crystal	symmetry	case	functional	remark	result
As₃Ga₇InP₅	Cm, No. 8	-	DFT (PBEsol)	doubtful: it includes the strain energy of another functional's geometry	formation energy per atom -0.32 eV per atom
In2Ga3N2As3	Imm2	-	r2SCAN+D3(BJ)	-	cell volume per atom 19.3 Å³ per atom
GaInPSb	Pmm2, No. 25	-0.8% equibiaxial strain in (010)	DFT (r2SCAN)	doubtful: so small a gap may close between the k-points	calculated E_gap 0.05 eV
As₂Bi₂Nb₃Ta	Cm, No. 8	-	PET-OMAD-S (machine-learned potential)	-	bulk modulus 136 GPa
TaWSe4	P-6m2	+1.5% biaxial strain in the (0001) plane	DFT (PBE)	-	DOS near EF (about ±0.2 eV) 0.432 states/eV per atom
GaTaGe2	P63mc	-	DFT (PBE)	doubtful	DOS near EF (about ±0.2 eV) 0.292 states/eV per atom
Co₂Mo	Fd3̄m, No. 227	+1.2% equibiaxial strain in (001)	rev-vdW-DF2	-	magnetic moment per atom 0.40 μ_B/atom
Cs₂HgS₂	Pbam, No. 55	-	PBE+D3(BJ)	-	electron effective mass 0.58 mₑ